Calculated properties

We ran Boltzmann equation in PET-MAD, on a structure that the potential relaxed and DFT didn't on Zn2Pt3O8 in R-3m (temperature: 300) and found that its directionally averaged lattice contribution to the thermal conductivity at room temperature (MLFF + BTE) is 23.43 W/m·K, its maximum directional lattice thermal conductivity κ_lat at room temperature (BTE with MLIP force constants) is 31.78 W/m·K, its phonon thermal conductivity κ_ph in the direction where it is lowest, from the Boltzmann equation with an ML potential at room temperature is 6.75 W/m·K, its max/min LTC anisotropy at room temperature (MLIP-BTE) is 4.71, its MLIP-BTE average κ_lat at room temperature with no isotope scattering is 23.88 W/m·K and its mean frequency-normalised phonon linewidth at room temperature from MLIP-based Boltzmann transport is 1.19 %.